With GGA-PBEsol, we obtain for Sn at the Si position (SnSi) in hexagonal Mn₅Si₃ (#193) (sublattice concentration 1/12) (remark: doubtful: the cells may be in different spin or electronic states, so their differences needn't come from the stated change) a substitution energy E_sub of 2.9 eV.
Calculations on Hg at the Zn position (HgZn) in trigonal ZnCdTe₂ (#156) (sublattice concentration 1/9) with HSE yield a substitution energy E_sub of 0.6 eV.
Calculations on Si substituting for Al (site 1 of 2) in InGa5Al2As8 (R3m) (1 in 6) with DFT-LDA (remark: doubtful: it includes the strain energy of another functional's geometry) yield a substitution energy E_sub of 1.7 eV.
With r²SCAN, we obtain for Te at the Se position (TeSe) in orthorhombic SnTiS₃Se (#44) (sublattice concentration 1/6) a substitution energy E_sub of 0.6 eV.
Calculations on Zr substituting for Ti (site 3 of 4) in Ti4Nb3VN8 (Cm) (1 in 12) with PET-OMat-S (machine-learned potential) yield a substitution energy E_sub of 0.1 eV.
With PET-OMAD-S (machine-learned potential), we obtain for Be substituting for Si (site 2 of 2) in SiSe2 (P21/c) (1 in 8) (remark: doubtful: it includes the strain energy of another functional's geometry) a substitution energy E_sub of 1.0 eV.
With HSE, we obtain for Ti at the In position (TiIn) in tetragonal InAgS₂ (sublattice concentration 1/10) (remark: doubtful: it includes the strain energy of another functional's geometry) a substitution energy E_sub of -1.5 eV.
With r²SCAN, we obtain for Ca substituting for Mg (next to 2 Cu, 2 La and 8 Mg) in Mg4LaCu (P-62m) (1 in 24) a substitution energy E_sub of 0.6 eV.
With rev-vdW-DF2, we obtain for Br at the Te position (BrTe) (site 4 of 4) in monoclinic Ga₈Te₄SeS₃ (#6) (sublattice concentration 1/8) (remark: doubtful: it includes the strain energy of another functional's geometry) a substitution energy E_sub of 0.2 eV.
Calculations on Mg at the Ca position (MgCa) (15-fold site) in hexagonal Ni₁₂Ca₂P₇ (#174) (sublattice concentration 1/4) with GGA-PBEsol yield a substitution energy E_sub of 1.4 eV.
With HSE, we obtain for Sc at the Hf position (ScHf) in monoclinic SnHfSr₂O₆ (#14) (sublattice concentration 1/4) (remark: doubtful: it includes the strain energy of another functional's geometry) a substitution energy E_sub of 3.9 eV.
With r2SCAN+D3(BJ), we obtain for Se substituting for S (site 1 of 4) in SnPtS4 (P-3m1) (1 in 24) a substitution energy E_sub of 0.3 eV.
Calculations on Sn at the In position (SnIn) (next to 2 Sb and 4 Se) in tetragonal In₂SbSe (#123) (sublattice concentration 1/16) with r2SCAN+SOC (remark: doubtful: it includes the strain energy of another functional's geometry) yield a substitution energy E_sub of 0.3 eV.
With GAM, we obtain for Ti at the vanadium position (Ti_{V}) in monoclinic V₂CaO₆ (#12) (sublattice concentration 1/6) (remark: doubtful: it includes the strain energy of another functional's geometry) a substitution energy E_sub of 0.5 eV.
Calculations on Sc at the Sr position (ScSr) (7-fold site) in rhombohedral Pb₂HgSr₄ (#166) (sublattice concentration 1/16) with GGA-PBEsol yield a substitution energy E_sub of 1.1 eV.
With r²SCAN, we obtain for As at the Si position (AsSi) in hexagonal Co₃Si (#194) (sublattice concentration 1/6) (remark: doubtful: the cells may be in different spin or electronic states, so their differences needn't come from the stated change) a substitution energy E_sub of 1.3 eV.